Computed values

When GaInBi2 in R3m is calculated with HSE, the lowest zone-center optical phonon frequency (negative if imaginary) is 28.22 cm⁻¹.